[HSE06] Al3Fe4Ge in Im-3m: calculated band gap = 0.00 eV
[HSE06] CHfTi2 in P63/mmc: calculated band gap = 0.00 eV
[TASK] K2Se4TaTl in I-42m, biaxially strained by -3.6% in the (001) plane: calculated band gap = 2.92 eV
[r²SCAN+rVV10] CdHgZn3S3Te2 in Cm: calculated band gap = 0.71 eV
[MS0] ScAlCO in P63mc: calculated band gap = 1.67 eV
[r2SCAN] CaLa2Ni2 in P2/m: calculated band gap = 0.00 eV
[AK13] ordered Ba0.8Sr0.2O in I4/m, shear strain of +3.38% between the [110] and [001] directions: calculated band gap = 3.66 eV
[GW (G0W0 from r²SCAN)] InB3N4 in Cm, -1% biaxial strain in the (001) plane: calculated band gap = 1.52 eV
[HISS+SOC] Li2CaI4 in Cmmm: calculated band gap = 4.95 eV
[HSE06] AgCuZn2 in Pmm2: calculated band gap = 0.00 eV
[DD-r²SCANH] AlAs3Ga3P in Pmm2, uniaxial strain ∥ [010]: +0.75%: calculated band gap = 1.87 eV
[r²SCAN+SOC] SiZn3 in Cmmm, at the lattice parameters of Cu3Si: calculated band gap = 0.00 eV
[SCAN0] Ge2N2O in Imm2: calculated band gap = 5.14 eV
[vdW-DF-cx] AgF6K in R-3m, P = 1.5 GPa: calculated band gap = 0.91 eV
[PBEsol+DMFT] MnSiO3 in R-3, +1.6% biaxial strain in the (0001) plane: calculated band gap = 5.38 eV
[HSE06] BeMg3OP2 in P4/mmm: calculated band gap = 0.53 eV